Computed values

1. gas-phase reaction W(CO)5(NMe3) → W(CO)4(NMe3) + CO: a collision-limit estimate on ωB97M-V//PBE0-D3(BJ) (remark: not checked against measurements) upper limit of log10 k∞ (k∞ in s⁻¹) at 200 °C 1.5, upper limit of log10 k∞ (k∞ in s⁻¹) at 300 °C 4.6, upper limit of log10 k∞ (k∞ in s⁻¹) at 400 °C 6.8
2. gas-phase reaction MnCp(CO)2(OH2) → MnCp(CO)(OH2) + CO: a collision-limit estimate on PBE0-D3(BJ) (remark: not checked against measurements; a ground state's spin is unsure) upper limit of log10 k∞ (k∞ in s⁻¹) at 200 °C 7.1, upper limit of log10 k∞ (k∞ in s⁻¹) at 300 °C 9.5, upper limit of log10 k∞ (k∞ in s⁻¹) at 400 °C 11.3
3. gas-phase reaction Ni(triaz)2 → Ni(triaz) + triaz, triaz: 1,3-diisopropyltriazenido: a collision-limit estimate on ωB97M-V//PBE0-D3(BJ) (remark: not checked against measurements; a ground state's spin is unsure) upper limit of log10 k∞ (k∞ in s⁻¹) at 200 °C -14.5, upper limit of log10 k∞ (k∞ in s⁻¹) at 300 °C -8.1, upper limit of log10 k∞ (k∞ in s⁻¹) at 400 °C -3.6
4. gas-phase reaction ZrCl3(NMe2) → ZrCl2(NMe2) + Cl: a collision-limit estimate on PBE0-D3(BJ) (remark: not checked against measurements) upper limit of log10 k∞ (k∞ in s⁻¹) at 200 °C -36.6, upper limit of log10 k∞ (k∞ in s⁻¹) at 300 °C -27.3, upper limit of log10 k∞ (k∞ in s⁻¹) at 400 °C -20.8
5. gas-phase reaction MoEt6 → MoEt5 + Et: a collision-limit estimate on ωB97M-V//PBE0-D3(BJ) (remark: not checked against measurements) upper limit of log10 k∞ (k∞ in s⁻¹) at 200 °C 12.7
6. gas-phase reaction Ga(C5Me5) → Ga + C5Me5: a collision-limit estimate on PBE0-D3(BJ) (remark: not checked against measurements) upper limit of log10 k∞ (k∞ in s⁻¹) at 200 °C -16.9, upper limit of log10 k∞ (k∞ in s⁻¹) at 300 °C -10.8, upper limit of log10 k∞ (k∞ in s⁻¹) at 400 °C -6.5
7. gas-phase reaction NH2I → NH2 + I: a collision-limit estimate on r2SCAN-D4//PBE0-D3(BJ) (remark: not checked against measurements) upper limit of log10 k∞ (k∞ in s⁻¹) at 200 °C -2.5, upper limit of log10 k∞ (k∞ in s⁻¹) at 300 °C 0.7, upper limit of log10 k∞ (k∞ in s⁻¹) at 400 °C 3.0
8. gas-phase reaction [AlCl2Br]2 → 2 AlCl2Br: a collision-limit estimate on ωB97M-V//PBE0-D3(BJ) (remark: not checked against measurements) upper limit of log10 k∞ (k∞ in s⁻¹) at 200 °C 5.2, upper limit of log10 k∞ (k∞ in s⁻¹) at 300 °C 7.7, upper limit of log10 k∞ (k∞ in s⁻¹) at 400 °C 9.4
9. gas-phase reaction Ti(iPr)(NMe2)3 → Ti(NMe2)3 + iPr: a collision-limit estimate on ωB97M-V//PBE0-D3(BJ) (remark: not checked against measurements; unsure, as CCSD(T) disagrees) upper limit of log10 k∞ (k∞ in s⁻¹) at 200 °C -4.8, upper limit of log10 k∞ (k∞ in s⁻¹) at 300 °C -0.6, upper limit of log10 k∞ (k∞ in s⁻¹) at 400 °C 2.4
10. gas-phase reaction SiH3(NMe2) → SiH3 + NMe2: a collision-limit estimate on r2SCAN-D4//PBE0-D3(BJ) (remark: not checked against measurements) upper limit of log10 k∞ (k∞ in s⁻¹) at 200 °C -18.6, upper limit of log10 k∞ (k∞ in s⁻¹) at 300 °C -12.1, upper limit of log10 k∞ (k∞ in s⁻¹) at 400 °C -7.6
11. gas-phase reaction Ta(NEt)(OEt)3 → Ta(NEt)(OEt)2 + OEt: a collision-limit estimate on PBE0-D3(BJ) (remark: not checked against measurements) upper limit of log10 k∞ (k∞ in s⁻¹) at 200 °C -29.2, upper limit of log10 k∞ (k∞ in s⁻¹) at 300 °C -20.4, upper limit of log10 k∞ (k∞ in s⁻¹) at 400 °C -14.3
12. gas-phase reaction Cu(C5Me5) → Cu + C5Me5: a collision-limit estimate on ωB97M-V//PBE0-D3(BJ) (remark: not checked against measurements) upper limit of log10 k∞ (k∞ in s⁻¹) at 200 °C -2.9, upper limit of log10 k∞ (k∞ in s⁻¹) at 300 °C 0.6, upper limit of log10 k∞ (k∞ in s⁻¹) at 400 °C 3.1